Calculated properties

LAK ΔSCF on r2SCAN geometries run on monoclinic HfO2(001) between TiN(111) electrodes, O atom (bonded to 3 Hf at 2.05 to 2.11 Å; 2.5 Å from the defect's centre; 3.3 Å into the monoclinic HfO2(001) from the electrode's outer plane) at interstitial O (0.9 Å outside the electrode's outer plane) in a stack (remark: atoms' shifts narrowly missed their lab check; one small model of the interface; the oxide's binding energies are probably too high) finished: O 1s BE (vs. E_F, calibrated to one measured line) = 531.28 eV